First-principles data

Q: What does r²SCAN give for the (110) facet of tetragonal Fe5Al4 (I4/mmm, tetragonal)?
A: The specific surface energy is 1.66 J/m2.

Task: estimate the r²SCAN result for the (211) facet of tetragonal Cd2SiTe4 (I-42m, tetragonal).
Answer: specific surface energy 0.30 J/m2

Q: What does r²SCAN give for the (100) facet of tetragonal Mo5Si3 (I4/mcm, tetragonal)?
A: The specific surface energy is 2.55 J/m2.

Task: estimate the r²SCAN result for the (0001) facet of trigonal Ti6Sn2N (P-3m1, trigonal).
Answer: specific surface energy 1.85 J/m2

Task: estimate the r²SCAN+U result for the (112) facet of triclinic Y16Mo15O44(AsO4) (P-1, triclinic).
Answer: specific surface energy 1.51 J/m2

Task: estimate the r²SCAN result for the (0001) facet of hexagonal Ti2Be3Zn (P63/mmc, hexagonal).
Answer: specific surface energy 2.32 J/m2

Q: What does r²SCAN give for the (110) facet of triclinic BaGa2SiS6 (P1, triclinic)?
A: The specific surface energy is 0.46 J/m2.

Q: What does r²SCAN+rVV10 give for the (0001) facet of trigonal TlZrTe2 (P-3m1, trigonal)?
A: The specific surface energy is 0.36 J/m2.

Task: estimate the r²SCAN result for the (110) facet of cubic Bi4Si3O12 (I-43d, cubic).
Answer: specific surface energy 0.85 J/m2

Q: What does r²SCAN give for the (02-21) facet of rhombohedral ordered SnSe0.0625S1.9375 (R3m, rhombohedral)?
A: The specific surface energy is 0.40 J/m2.

Task: estimate the r²SCAN+rVV10 result for the (112) facet of orthorhombic CsHgSbSe3 (Cmc21, orthorhombic).
Answer: specific surface energy 0.32 J/m2

Q: What does r²SCAN give for the (112) surface of CaLa2S4 (I-42d)?
A: The specific surface energy is 0.70 J/m2.

Q: What does r²SCAN+rVV10 give for the (20-21) facet of hexagonal Sc2BiSe (P-6m2, hexagonal)?
A: The specific surface energy is 1.01 J/m2.

Q: What does r²SCAN give for the (131) surface of Ti2NbC2 (C2/c)?
A: The specific surface energy is 2.05 J/m2.

Task: estimate the r²SCAN result for the (101) surface of ZrTiC2 (C2/m).
Answer: specific surface energy 1.68 J/m2

Q: What does r²SCAN give for the (210) facet of orthorhombic Zn2NCl (Pna21, orthorhombic)?
A: The specific surface energy is 0.76 J/m2.

Q: What does r²SCAN+rVV10 give for the (331) facet of luzonite Ga0.75Al0.25As (P-43m, cubic) (remark: may be polar)?
A: The specific surface energy is 1.09 J/m2.

Task: estimate the r²SCAN+D4 result for the (001) facet of monoclinic Th2CI3 (C2/m, monoclinic).
Answer: specific surface energy 0.15 J/m2

Task: estimate the r²SCAN result for the (110) facet of orthorhombic CaPd2Si (Pnma, orthorhombic).
Answer: specific surface energy 1.22 J/m2

Task: estimate the r²SCAN result for the (20-1) facet of monoclinic Hf4NiGe4 (C2/m, monoclinic) (no spin).
Answer: specific surface energy 1.48 J/m2

Task: estimate the r²SCAN result for the (30-1) facet of monoclinic BiSc6Se3 (P21/m, monoclinic).
Answer: specific surface energy 0.89 J/m2

Task: estimate the r²SCAN+rVV10 result for the (100) facet of orthorhombic ScTi (Pbcm, orthorhombic).
Answer: specific surface energy 1.09 J/m2

Task: estimate the r²SCAN result for the (210) facet of orthorhombic WGe2 (Pnma, orthorhombic).
Answer: specific surface energy 1.94 J/m2

Task: estimate the r²SCAN result for the (21-30) facet of wurtzite BP (P63mc, hexagonal).
Answer: specific surface energy 1.73 J/m2

Q: What does r²SCAN give for the (102) facet of tetragonal Ga2SnTe (I-42d, tetragonal)?
A: The specific surface energy is 0.53 J/m2.

Q: What does r²SCAN+rVV10 give for the (001) facet of monoclinic ThSe3 (P21/m, monoclinic)?
A: The specific surface energy is 0.15 J/m2.

Q: What does r²SCAN+rVV10 give for the (20-1) surface of Bi3Te2Se2 (C2/m)?
A: The specific surface energy is 0.24 J/m2.

Task: estimate the r²SCAN result for the (021) facet of orthorhombic Pt3Si (Pnma, orthorhombic).
Answer: specific surface energy 1.63 J/m2

Task: estimate the r²SCAN result for the (100) facet of cubic Pr3AlN (Pm-3m, cubic).
Answer: specific surface energy 0.98 J/m2

Task: estimate the r²SCAN result for the (152) facet of orthorhombic ordered Hg0.2Zn0.8Se0.8S0.2 (Imm2, orthorhombic).
Answer: specific surface energy 0.39 J/m2

Q: What does r²SCAN+rVV10 give for the (110) facet of cubic Li3Bi?
A: The specific surface energy is 0.62 J/m2.

Task: estimate the r²SCAN+rVV10 result for the (21-30) facet of hexagonal CaNi3Al2 (P6/mmm, hexagonal) (no spin).
Answer: specific surface energy 1.92 J/m2